Simulation summary

amorphous SiO2 with 4.1 OH per nm², reaction O-H* + Zr(NMe2)4 → O-Zr(NMe2)3* + HNMe2 (first ligand exchange), 1.45 nm² cell / rev-vdW-DF2//r²SCAN+rVV10 (remark: not checked against measurements; one patch of a glass that a learned potential made) / binding energy of the reactant to the surface (negative if bound) -0.99 eV / reaction energy ΔE at the best site sampled, with reactants and products at infinite separation -1.82 eV
bare Si$_{0.5}$Ge$_{0.5}$(100) with buckled dimers (p(2×2)), etch step SOCl2(g) → Cl (on 1 Si) + SOCl (on 1 Ge) (SOCl2 breaking its S-Cl bond), A$_{cell}$ = 1.22 nm² / RPBE//r²SCAN+rVV10 (remark: not checked against measurements; one random arrangement of the alloy) / adsorption energy ΔE$_{ads}$ of the unreacted species (more negative = more strongly bound) -0.22 eV / ΔE$_{rxn}$ from isolated reactants to product -1.95 eV
monoclinic HfO$_2$(-111) with hydroxyl coverages of 2.3 OH/nm² (terminal) and 2.3 OH/nm² (bridging), reaction Co(CO)3(NO) → Co(CO)2(NO)* + CO (neutral ligand's displacement), in-plane supercell area 1.31 nm² / rev-vdW-DF2//r²SCAN+rVV10 (remark: not checked against measurements; a more strongly bound state lies off this path) / E$_{ads}$ of the unreacted molecule (negative = bound) -0.57 eV
bare amorphous Al2O3, ligand transfer O* + COCl2 → O-COCl* + Cl*, which hands Cl to a top Al atom (originally bonded to 3 O), 1.11 nm² cell / RPBE//r²SCAN+rVV10 (remark: not checked against measurements; one patch of a glass that a learned potential made) / adsorption energy E$_{ads}$ prior to reaction, with negative values for exothermic adsorption -0.49 eV / ΔE (separated reactants → product, best site) -2.02 eV